Calculated properties

We ran HSE06 on r2SCAN geometries on a Zn atom (bonded to 5 O at 1.94 to 2.16 Å) in amorphous Ga-Zn oxide (Ga:Zn = 1:5) (defect-free, quenched sample 7) (remark: such values missed their lab check; a learned potential made the glass) and found that its ⁶⁷Zn quadrupole coupling C_Q (eQV_zz/h) is 19.9 MHz. When a Zn atom (bonded to 4 O at 1.88 to 2.03 Å) in amorphous ternary oxide containing indium and zinc in a mole ratio of 1 to 5 (pristine structure from quench run 4) is calculated with r2SCAN (remark: such values missed their lab check; a learned potential made the glass), the ⁶⁷Zn quadrupole coupling C_Q (eQV_zz/h) is 16.7 MHz and the η (EFG) is 0.63. When a Zn atom (bonded to 4 O; 3.47 Å from the defect) (the lower in coupling of 2 such) at an O vacancy holding one H (charge -1; as H on metal; the missing O was bonded to 1 Ga and 3 Zn; nearest metals Zn at 1.5 Å, Ga at 1.7 Å, Zn at 2.0 Å, Zn at 2.3 Å and Ga at 3.5 Å) in amorphous In-Ga-Zn oxide (In:Ga:Zn = 1:3:6) is calculated with LAK on r2SCAN geometries (remark: such values missed their lab check; a learned potential made the glass; metals trap two of the electrons, and in HSE06 such forms are almost never as stable as charge +1), the ⁶⁷Zn quadrupole coupling C_Q (eQV_zz/h) is 16.3 MHz.